- gas-phase reaction Co(Me-amd)3 + H2O → Co(OH)(Me-amd)2 + HMe-amd, Me-amd: N,N'-dimethylacetamidinato: ωB97M-V//PBE0-D3(BJ) (remark: not checked against measurements; the saddle lies below the separated products; the products need a change of spin; the barrier from the reactants' complex may be much higher) one-step activation enthalpy at 298 K relative to the separated reactants 41.6 kJ/mol, ΔG^‡ at 298 K, 1 bar for one step, referenced to isolated reactants 92 kJ/mol, ΔG^‡ at 500 K, 1 bar for one step, referenced to isolated reactants 124 kJ/mol, ΔG^‡ at 700 K, 1 bar for one step, referenced to isolated reactants 155 kJ/mol
- amorphous GaZnO_x (Ga/Zn = 1/5), O atom (bonded to 1 Ga and 3 Zn; 2.99 Å from the defect) at an O vacancy holding two H (charge 0; as two H on metals; the missing O was bonded to 4 Zn; nearest metals Zn at 1.7 Å, Zn at 1.8 Å, Zn at 2.8 Å, Zn at 2.9 Å and Zn at 3.7 Å): r²SCAN (remark: such values missed their lab check; a learned potential made the glass) oxygen-17 quadrupolar coupling C_Q -2.98 MHz, EFG asymmetry parameter η 0.17
- 4H-SiC [P6$_{3}$mc], nitrogen–oxygen complex (N$_\text{C}$–O$_\text{i}$), 4H polytype, quasi-cubic carbon site, 0 charge state, spin-1/2, approximately Cs symmetry: HSE (remark: this charge is never the stable one) combined contribution of all carbon atoms to the net spin magnetisation 0.26 electrons, combined contribution of all nitrogen atoms to the net spin magnetisation 0.06 electrons, combined contribution of all oxygen atoms to the net spin magnetisation 0.01 electrons, combined contribution of all silicon atoms to the net spin magnetisation 0.67 electrons
- loss of one H from AlH$_{3}$(N(CH$_{3}$)$_{3}$)* to form AlH$_{2}$(N(CH$_{3}$)$_{3}$)* and H* on Al-terminated Al$_{3}$Ta(110): RPBE//rev-vdW-DF2 (remark: the saddle is mainly another motion than the bond's breaking; the top lies below the separated reactants or products) activation barrier relative to the adsorbed reactant 0.14 eV, transition-state energy referenced to the vapor-phase reactant -0.62 eV
- clean Ru(0001) vs. amorphous HfO$_{2}$ with 6.7 OH/nm², initial uptake of tetrakis(dimethylamido)hafnium after the inhibitor thiophene (100 Pa; a full layer wherever it stays), P$_{prec}$ = 10 Pa: transition-state theory on optB88-vdW//r²SCAN+rVV10 (no better than guessing on published processes) (remark: r2SCAN+rVV10 missed its lab check on sticking probabilities; first steps on ideal surfaces, not a film's selectivity; one patch of a glass that a learned potential made; this approach missed its lab check on selectivity; uptake on Ru(0001) is rough) orders of magnitude by which uptake on Ru(0001) is faster than on HfO$_{2}$ at 150 °C -3.2, orders of magnitude by which uptake on Ru(0001) is faster than on HfO$_{2}$ at 250 °C -4.7, orders of magnitude by which uptake on Ru(0001) is faster than on HfO$_{2}$ at 350 °C -5.6
- Au adatom on Al-terminated fluorite AuAl2(111), bulk-terminated, minimum-surface-energy termination: GGA-PBEsol (remark: not checked against measurements; this ideal face wouldn't be stable in equilibrium) effective formation energy with chemical potentials set by the stoichiometric bulk crystal at 300 °C 0.30 eV
- HF adsorbed on GaN(0001) with 3/4 ML F (three F per four top Ga atoms), adsorbed without dissociation, 0.95/nm²: ωB97M-V//r²SCAN+rVV10 (remark: not checked against measurements; partly dissociated, with a bond stretched by over 18%; the slab has an unscreened polarization field; a bond of the surface opens) E$_{ads}$ (negative for stable adsorption) -1.17 eV
- amorphous phase of In-Ga-Zn-O with 1:3:2 cation stoichiometry, mean spectrum of 8 random O atoms, defect-free, melt-quenched sample 2, broadened by 1 eV, energy scale aligned to the experimental peak of ZnO: r²SCAN with a full core hole (remark: such values missed their lab check; a learned potential made the glass) O K-edge onset energy (σ = 0.25 Mb) 532.44 eV, O K-edge XAS centroid (528–548 eV) 538.60 eV, position of the only O K-edge absorption peak 534.6 eV